Simulation summary

Na4Zn3S5 (space group Pnma) was studied in DFT (r2SCAN), where its K0 equals 46 GPa.
The (102) surface of AgZn2InS4 (space group I-42m) was studied in r²SCAN+rVV10, where its surface energy equals 0.62 J m⁻².
Within hybrid DFT (HSE06), AgCu2NbSe4 (space group P-42m) is found to have a theoretical minimum direct energy gap of 2.71 eV, a theoretical band gap with SOC of 2.12 eV, a volumetric mass density of 5.18 g/cm³ and a formation energy with respect to competing phases of -6 meV per atom.
Within DFT (r2SCAN), Ru2TcGa (space group Fm-3m) is found to have a volumetric mass density of 10.93 g/cm³, a formation energy with respect to competing phases of 114 meV per atom, an E_coh of 5.52 eV per atom and a total density of states (TDOS) at EF of 0.05 per eV per atom.
LaYBi (space group P4/nmm) was studied in DFT (r2SCAN), where its modulus of rigidity (G) equals 28 GPa and its elastic modulus equals 71 GPa.
TbCuTe2 (space group P3m1) was studied in r²SCANh, where its average volume per atom equals 28.3 Å³ per atom.
Within DFT (r2SCAN), Ba10Sb4O3 (space group I4/mmm) is found to have a magnetization M of 0.00 Bohr magnetons per atom.
Sc5CS4 (space group I4/m) was studied in DFT (r2SCAN), where its average volume per atom equals 16.8 Å³ per atom.
potassium nitrate-IV was studied in r²SCAN+rVV10, where its volumetric mass density equals 2.26 g/cm³, its formation energy with respect to competing phases equals 7 meV per atom and its E_coh equals 3.94 eV per atom. Experimentally, it has a density of 2.1 g/cm³ (298 K) and a cohesive energy of 1804.1 kJ/mol (enthalpy of atomisation at 298 K).
Within DFT (r2SCAN), the (001) surface of MgCd3Te4 (space group Amm2) is found to have a surface energy of 0.36 J m⁻².
Within r²SCAN+rVV10, RbLaNb2O7 (space group Imma) is found to have a magnetization M of 0.00 Bohr magnetons per atom.
half-Heusler TaRhSn was studied in DFT (r2SCAN), where its lattice thermal conductivity along the most conductive direction at 300 K (BTE, r2SCAN) equals 19.12 W/mK.
The (010) surface of NdFeGe2 (space group P21/m) was studied in DFT (r2SCAN), where its workfunction equals 4.05 eV.
calcium magnesium nitride (space group P-3m1) was studied in hybrid DFT (HSE06), where its lattice thermal conductivity along the most conductive direction at 300 K from the Boltzmann transport equation with HSE06 equals 16.61 W/mK.
The (001) surface of scheelite-type BaWO4 (space group I41/a) was studied in r²SCAN+U, where its surface energy equals 0.45 J m⁻².
Within DFT (r2SCAN), ScAuAl2 (space group Cmcm) is found to have a magnetization M of 0.00 Bohr magnetons per atom.
Cd2GeSiP4 (space group I-4) was studied in derived from AMSET without the carriers' screening of phonons (r²SCAN's bands fitted to HSE06's, with spin-orbit coupling), and from the phonons' Boltzmann equation (r²SCAN), where its peak p-type ZT at 600 K with the lattice thermal conductivity scaled from 300 K equals 0.232.
Within DFT (r2SCAN), Y3InO6 (space group R-3) is found to have an average volume per atom of 14.5 Å³ per atom.
Within DFT (r2SCAN), RuZn (space group P-6m2) is found to have a ΔEf of 0.04 eV per atom.
spinel MgSc2Se4 (space group Fd-3m) was studied in DFT (r2SCAN), where its volumetric mass density equals 4.09 g/cm³, its formation energy with respect to competing phases equals -6 meV per atom and its E_coh equals 4.67 eV per atom.
Within DFT (r2SCAN), Li2Sr2Si5O13 (space group P-1) is found to have a ΔEf of -3.03 eV per atom.
Tl6IO12 (01-12) (space group R-3) was studied in DFT (r2SCAN), where its surface energy equals 0.67 J m⁻².
Cu2NiO2 (space group C2/c) was studied in Boltzmann equation in r²SCAN+U, where its proportion of κ_lat carried by intermode tunnelling at 300 K calculated with r2SCAN+U equals 3.83 % and its mean phonon Γ/ω (r2SCAN+U, 300 K) equals 1.7 %.
Within r²SCAN, from the Fermi surface, YNiGa4 (space group Cmcm) is found to have a directionally averaged Drude plasma energy of 4.78 eV.
Within hybrid DFT (HSE06), ordered Mg0.2Hg0.8Te (space group I-4m2) is found to have a theoretical minimum direct energy gap of 0.49 eV.
Within hybrid DFT (HSE06), SrBiBS4 (space group C2/m) (remark: relaxed again to a c axis 15% longer than its try's) is found to have a highest Γ-point phonon frequency without LO–TO splitting (HSE06) of 901 cm⁻¹, a HSE06-calculated scattering efficiency S of the strongest Raman band above 50 cm⁻¹ of 1248.7 10⁻⁹ per cm and steradian, a HSE06-calculated total Raman efficiency S_tot for shifts above 50 cm⁻¹ without LO lines of 5152.3 10⁻⁹ per cm and steradian and a HSE06 area fraction of the strongest peak in the Raman spectrum of 24 %.
Al2SnO5 (space group P-1) (temperature: 300, grain: 20, mass of: Sn, mass: 28.1) was studied in Boltzmann equation in r²SCAN, with Sn's mass set to 28.1, where its r2SCAN Boltzmann-transport lattice thermal conductivity κ_lat at 300 K, averaged over x, y and z, with the mass of one element artificially changed equals 13.84 W/mK, its largest principal value of the r2SCAN BTE lattice thermal conductivity tensor at 300 K with the mass of one element artificially altered equals 17.57 W/mK, its lattice thermal conductivity along the least conductive direction at 300 K (BTE, r2SCAN, one element's atomic mass modified) equals 10.54 W/mK, its κ_lat anisotropy ratio (max/min) at 300 K from the r2SCAN phonon BTE with mass substitution on a single element equals 1.67, its orientationally averaged lattice thermal conductivity κl at 300 K with monoisotopic elements and mass substitution on one species (Peierls–Boltzmann equation, r2SCAN) equals 13.87 W/mK and its mean relative phonon linewidth at 300 K (BTE, r2SCAN, one element's mass changed) equals 1.11 %.
Ga2VO4 (space group Imma) was studied in r²SCAN+U, where its thermal-conductivity-weighted median phonon mean free path Λ50 at 300 K (Boltzmann transport, r2SCAN with Hubbard U) equals 118.2 nm, its four-phonon scattering fraction for heat-carrying modes at 300 K from the Boltzmann transport equation with r2SCAN+U equals 3.1 % and its normalised phonon thermal conductivity κph/κph,bulk at grain size d = 50 nm and T = 300 K (r2SCAN+U) equals 36.1 %.
CaAs2O6 (space group P-31m) was studied in PBE0, of the electrons alone, at long wavelengths, where its optical birefringence equals 0.160 and its refr. index equals 1.785. Measurements on it find a refractive index of 1.629 (at 589 nm, least principal value).
Zr3Cu4Ge2 (space group P-62m) was studied in DFT (r2SCAN), where its K0 equals 145 GPa.
silver gallium telluride (space group I-42d) was studied in hybrid DFT (HSE06), where its ΔEf equals -0.40 eV per atom. In the lab, it shows a formation enthalpy of -140.2 kJ/mol.
Within hybrid DFT (HSE06), Ag2HgGeS4 (space group Pc) is found to have a magnetization M of 0.00 Bohr magnetons per atom.